DFT results

Calculations on trigonal Nb₆Mn₆BeGeSi₂As₂ (space group P3) (double counting: fixed, bands: r2scan, kelvin: 600) with r²SCAN+DMFT at 600 K with a fixed double counting yield a magnetic ions' share of the states at the poorer edge of the gap by DMFT, taken as 0 if there is no gap or a wide band sets it of 0.00 %.
With r2SCAN, we obtain for SrSiF6·2H2O (space group C2/m) a volume of 10.1 Å³ per atom.